First-principles data

PBEsol on rescaled r2SCAN geometries gives the point defect Cl_i in TaSi2 (P6222) (additional low-lying site, Cl located 0.87 Å from the nearest unrelaxed Si position and adjacent to 5 Si and 2 Ta, host Si relaxed away from the lattice sites) (remark: not checked against measurements) an energy relative to r2SCAN's most stable site (Cl next to 6 Si and 2 Ta, host Si displaced off the lattice sites), without zero-point energy of 0.01 eV.

r²SCAN predicts that the point defect F_i in Nb2N (P-31m) (alternative low-energy configuration, F coordinated to 6 Nb and 8 N, 2.18 Å from the closest Nb site of the defect-free lattice) (remark: not checked against measurements) has a ΔE without ZPE vs. the lowest-energy r2SCAN site (F next to 4 Nb and 3 N) of 0.31 eV.

r2SCAN+rVV10 on rescaled r2SCAN geometries predicts that the point defect Br_i in RuSi (Pm-3m) (another low-energy configuration, substitutional Br on the Si sublattice with the ejected Si left off-lattice, Br with 8 Ru and 7 Si neighbors and 0.13 Å from the closest Si site of the perfect crystal) (remark: not checked against measurements; the small cell strains the interstitial, raising its energy) has an energy relative to r2SCAN's most stable site (Br next to 2 Si and 4 Ru, host Si displaced off the lattice sites), without zero-point energy of 0.19 eV.

r²SCAN gives the point defect B_i in TaN (P-62m) (another low-energy configuration, substitutional B on the N sublattice with the ejected N left off-lattice, B with 5 Ta and 1 N neighbors and 0.06 Å from the closest N site of the perfect crystal) (remark: not checked against measurements) a ΔE vs. r2SCAN ground-state site (B coordinated by 1 N, off-site host N), excl. ZPE of 0.05 eV.

r²SCAN predicts that interstitial O in Nb4N3 (I4/mmm) (another low site, O next to 6 Nb, 2.07 Å from the nearest ideal Nb site) (remark: not checked against measurements; the lowest interstitial has a host atom off its site, which may take a high barrier to reach) has an E − E_min, E_min being r2SCAN's most stable O site (6 Nb neighbours, host N off its ideal sites), without zero-point correction of 0.17 eV.

PBEsol on rescaled r2SCAN geometries gives the point defect Ar_i in ZrSi2 (Cmcm) (another low-energy configuration, substitutional Ar on the Si sublattice with the ejected Si left off-lattice, Ar with 2 Zr and 7 Si neighbors and 0.66 Å from the closest Si site of the perfect crystal) (remark: not checked against measurements) an E − E_ref (no ZPE, ref. = most stable site in r2SCAN, with Ar adjacent to 2 Zr + 7 Si and host Si moved off-lattice) of 0.01 eV.

PBEsol on rescaled r2SCAN geometries gives the point defect P_i in MoSi2 (I4/mmm) (additional low-lying site, P located 0.73 Å from the nearest unrelaxed Si position and adjacent to 4 Si and 3 Mo, host Si relaxed away from the lattice sites) (remark: not checked against measurements) a ΔE without ZPE vs. the lowest-energy r2SCAN site (P next to 4 Si and 4 Mo) of 0.10 eV.

r²SCAN predicts that the point defect Br_i in Ti2N (P42/mnm) (another low-lying site, Br displaces N and occupies its site, adjacent to 6 Ti (host N off the lattice sites), 0.04 Å from the nearest ideal N site) (remark: not checked against measurements) has a ΔE without ZPE vs. the lowest-energy r2SCAN site (Br next to 8 Ti and 4 N) of 0.01 eV.